HSE06 on r2SCAN geometries gives the 108 O atoms in amorphous indium gallium oxide with an atomic In:Ga ratio of 1:5 (non-defective cell, melt-quench realization 7) (remark: such values missed their lab check; a learned potential made the glass) a mean size of the quadrupole coupling C_Q of ¹⁷O (over all) of 4.94 MHz, a mean size of the quadrupole coupling C_Q of ¹⁷O (over the 89 bonded to 3 metals) of 5.36 MHz and a mean size of the quadrupole coupling C_Q of ¹⁷O (over the 19 bonded to 4 metals) of 2.99 MHz.